Task: estimate the r²SCAN result for orthorhombic CuLiO2 in Cmcm.
Answer: formation energy -1.25 eV per atom

Q: What does r2SCAN+U give for monoclinic WFe2ZnSr6O14 in C2 (remark: the crystal is unstable)?
A: The energy to give off O2 is -1.09 eV per molecule.

Task: estimate the r²SCAN result for orthorhombic Mn2Ba4O7 in Cmce.
Answer: largest atomic moment 3.10 μB, magnetisation 0.00 T and lead of parallel spins over the best other order -34 meV per magnetic atom

Q: What does HSE give for rhombohedral WBiCaNaO6 in R3?
A: The calculated band gap is 3.84 eV.

Task: estimate the GGA-PBEsol result for cubic Ni3La4 in I-43d.
Answer: bulk modulus 55 GPa

Q: What does the study of adsorption in HSE06+D4 (starting from r2SCAN's structures) give for the tetragonal CuBi2LaO4Br2 (001) surface in I-4m2 (slab: large)?
A: The adsorption energy of CO by HSE06+D4 is -0.86 eV.

Q: What does HSE06+D3 give for monoclinic AlAgCs4Ge2Se8 in C2?
A: The formation energy is -0.94 eV per atom.

Q: What does r²SCAN give for trigonal Nb2Zr6BaSb4S24 in P-31m (remark: with spin-orbit coupling)?
A: The energy above competing phases is 51 meV/atom.

Q: What does r²SCAN give for tetragonal Ir2NiGe6 in P4/mbm?
A: The volume is 16.1 Å³ per atom.

Task: estimate the r2SCAN, against HSE06's band edges result for interstitial H in YZnAsS in P3m1.
Answer: defect's donor level, below the conduction-band bottom 0.85 eV, defect's acceptor level, above the valence-band top 0.80 eV, defect's deepest level, from the nearer band edge 0.80 eV and formation energy of interstitial H⁺ at the valence-band top 0.91 eV

Q: What does HSE give for Ca6La14BeSn7O42 in P1?
A: The calculated band gap is 5.57 eV.

Task: estimate the HSE result for triclinic Mg2FeRuP4O14 in P-1.
Answer: calculated band gap 2.91 eV

Q: What does r²SCAN give for the orthorhombic Ta2ZrC (100) surface in Cmmm?
A: The surface energy is 2.30 J/m².

Task: estimate the r2SCAN+U+rVV10 result for Cu15O14(O2) in P-1.
Answer: calculated least direct gap 1.30 eV

Q: What does r²SCAN give for the tetragonal NbTaCs2N4 (301) surface in I-4 (remark: may be polar)?
A: The surface energy is 1.41 J/m².

Task: estimate the r²SCAN result for cubic neodymium hexaboride in Pm-3m (remark: 4f moments left out).
Answer: magnetic moment 0.00 μB per atom

Task: estimate the r²SCAN result for cubic Ir4BaSb12 in Im-3.
Answer: volume 24.7 Å³ per atom

Q: What does r²SCAN give for Ta6Au3N2 in P63/mcm?
A: The shear modulus is 82 GPa and the Young's modulus is 221 GPa.

Q: What does r²SCAN give for triclinic Ta8Al8Nd3Sr13O48 in P1?
A: The volume is 11.8 Å³ per atom.

Q: What does r²SCAN give for orthorhombic Ru2GdSi in Cmcm?
A: The spin polarisation of the current, negative for the minority spin is 0.00 %, the lowest plasma frequency of any direction is 2.19 eV, the highest plasma frequency of any direction is 3.38 eV, the resistivity times mean free path is 21.8 10⁻¹⁶ Ω m², the resistivity times mean free path, along the best axis is 18.1 10⁻¹⁶ Ω m² and the resistivity times mean free path, along the worst axis is 34.0 10⁻¹⁶ Ω m².

Task: estimate the HSE result for orthorhombic SnRb2Br4 in Cmmm.
Answer: calculated band gap 3.37 eV

Task: estimate the r²SCAN result for the cubic Rh7Lu4Ge6 (211) surface in Im-3m.
Answer: work function 3.99 eV

Q: What does r²SCAN give for Ta2NbCo3Si3 in Pnma?
A: The density is 10.10 g/cm³, the energy above competing phases is -1 meV/atom, the cohesive energy is 6.30 eV/atom and the states at Fermi level is 0.23 per eV per atom.

Q: What does r2SCAN+rVV10 give for the orthorhombic Ge2Te2Se (010) surface in Cmc21?
A: The surface energy is 0.36 J/m².

Q: What does r2SCAN+rVV10 give for MgRhIn2 in Fm-3m?
A: The volume is 18.0 Å³ per atom.

Q: What does r2SCAN+rVV10 give for the WC-type zirconium monosulfide (10-10) surface in P-6m2?
A: The surface energy is 1.86 J/m².

Task: estimate the DD-RSH-CAM with spin-orbit coupling result for orthorhombic LiMgGeO5B in Pbam.
Answer: calculated band gap 7.78 eV

Task: estimate the r²SCAN result for the triclinic Al13AgNa2Te20 (1-10) surface in P1.
Answer: surface energy 0.16 J/m²

Q: What does r²SCAN give for monoclinic Pd2Ni3Co in C2/m?
A: The density is 10.10 g/cm³, the energy above competing phases is 78 meV/atom, the cohesive energy is 4.40 eV/atom and the states at Fermi level is 0.90 per eV per atom.

Task: estimate the r2SCAN+rVV10 result for the tetragonal Sn3NiAs4 (001) surface in I-42m (no spin).
Answer: surface energy 0.70 J/m²

Q: What does r²SCAN give for cubic BVO in P213?
A: The magnetic moment is 0.00 μB per atom.

Q: What does HSE give for triclinic CuGd15Si8O40 in P1?
A: The calculated band gap with spin-orbit coupling is 2.17 eV.